Formula & System & Method & Remark & Bader charge on the reacting Al atom in the transition state [e] & Bader charge on the reacting O atom in the transition state [e] & Bader charge on the reacting Mo atom in the transition state [e] & Bader charge on the reacting Cl atom in the transition state [e] \\
\hline
amorphous Al$_{2}$O$_{3}$ with 7.2×10¹⁴ OH/cm² & reaction MoCl5 → MoCl4* + Cl* at a full inhibitor layer of methanesulfonic acid (bound by MeSO3H + OH* → CH3SO3* + H2O; 3.6 per nm²), supercell area of 1.11 nm² & r²SCAN+rVV10 & one patch of a glass that a learned potential made; the slab has a lower form & 2.59 & -1.30 & 2.17 & -0.77 \\